compound	symmetry	method	result
InAg6Ga	#123	GGA-PBEsol	reflectance at 589 nm 86.29 %; extinction coefficient at 589 nm 4.321; refractive index at 193 nm 0.999
MgAs3P	#7	GGA-PBEsol	reflectance at 589 nm 41.98 %; refractive index at 589 nm 4.316; extinction coefficient at 589 nm 1.224; refractive index at 193 nm 1.342; extinction coefficient at 193 nm 2.542